First-principles data

formula  symmetry  theory  remark  result
BiGa  P4/nmm  r2SCAN+rVV10  -  absorptive part of the interband relative permittivity at 3 eV 21; absorptive part of the interband relative permittivity at 5 eV 6.6
O18Ru7Sr2  P-1  r2SCAN  -  occupation n_4d per Ru atom 5.7; occupied Ru 4d band center relative to the valence band maximum -4.19 eV; occupation n_2p per O atom 4.8; occupied O 2p band center relative to the valence band maximum -4.35 eV
AgMg16Sr2  R3m  r2SCAN  -  formation energy from the elements -0.1 eV per atom
SrPtZnAl  R3m  r2SCAN  metallic, and in good metals electrons carry most of the heat  B/G 2.19; speed of longitudinal sound waves 3.99 km/s; shear-wave speed cs 2.12 km/s; Debye velocity 2.37 km/s; θD 249 K; theoretical minimum κL 0.57 W/(m K)